DFT results

(100)-oriented monoclinic Cu8 In7 S8 Sc1 Se8 surface in C2 by DFT (r2SCAN) → surface energy 0.47 J/m2
(011)-oriented orthorhombic Fe1 Hf3 N1 surface in Cmcm by DFT (r2SCAN) → surface energy 2.12 J/m2